Simulation summary

The band of the bend of OH bonded to Si (mixed with the Si-O stretch of OH bonded to Si; the higher in wavenumber of 2 such; one mode per cell) at the reacting site before the step O-H* + O-HfBr3* → (O)2HfBr2* + HBr (earlier: HfBr4 binds at O-H and loses Br as HBr) on amorphous SiO2 with 4.1 OH per nm² (1.5 nm² cell) was studied in r2SCAN+rVV10 (remark: not checked against measurements; one small patch, and a learned potential made the glass), where its integrated IR absorption intensity per cell, polarised along the surface normal equals 12 km/mol.
The band of the antisymmetric Si-C stretch of CH3 bonded to Si (mixed with the antisymmetric Si-N stretch of N bonded to three Si; the higher in wavenumber of 2 such; one mode per cell) at the reacting site after the step N-H* + SiMe3(NMe2) → N-SiMe3* + HNMe2 on amorphous Si3N4 with 4.3 NH2 and 4.3 NH per nm² (1.2 nm² cell) was studied in rev-vdW-DF2 (remark: not checked against measurements; one small patch, and a learned potential made the glass; the product may have lower forms; less sure, as it couples to atoms that were held), where its integrated IR absorption intensity per cell, polarised along the surface normal equals 0.5 km/mol.
The band of the O-H stretch of hydrogen-bonded OH bonded to two Hf (one mode per cell) at the reacting site before the step O-H* + O-Hf(OH)3* → (O)2Hf(OH)2* + H2O (earlier: HfCl4 binds at O-H and loses Cl as HCl, then H2O replaces the grafted group's Cl with OH, releasing HCl (three times)) on hydroxyl-terminated monoclinic HfO2(-111) with 2.3 terminal and 2.3 bridged OH per nm² (1.3 nm² surface cell) was studied in rev-vdW-DF2 (remark: not checked against measurements), where its integrated IR absorption intensity per cell, polarised along the surface normal equals 31 km/mol.
The band of the antisymmetric Sn-C stretch of CH3 bonded to Sn (one mode per cell) at the reacting site after the step O-SnMe3* + H2O → O-SnMe2(OH)* + CH4 (earlier: SnMe4 binds at O-H and loses Me as CH4) on InGaZnO4 (amorphous, surface OH: 6.9 nm⁻²) (1.2 nm² surface cell) was studied in DFT-PBEsol (remark: not checked against measurements; one small patch, and a learned potential made the glass; another conformer than in r2SCAN+rVV10; the product may have lower forms; rough, from few k-points), where its sum of the two in-plane components of the infrared intensity per cell equals 60 km/mol.
The band of the C-H stretch of CH2 bonded to three Mo (the lower in wavenumber of 2 such; one mode per cell) at the reacting site after the step Me* → CH2* + H* (earlier: Me is adsorbed alone) on pristine Mo(110) slab (1.1 nm² surface cell) was studied in DFT-PBEsol (remark: not checked against measurements; the product may have lower forms), where its integrated IR absorption intensity per cell, polarised along the surface normal equals 0.6 km/mol.
The band of the rock of CH3 bonded to Si (the 3rd highest in wavenumber of 3 such; one mode per cell) at the reacting site after the step O-H* + SiMe3(NMe2) → O-SiMe3* + HNMe2 on OH/Si(111) at 1 ML coverage (one OH atop each surface Si) (1.2 nm² surface cell) was studied in r2SCAN+rVV10 (remark: not checked against measurements; an idealized termination; the product may have lower forms), where its integrated IR absorption intensity per cell, polarised along the surface normal equals 0.1 km/mol.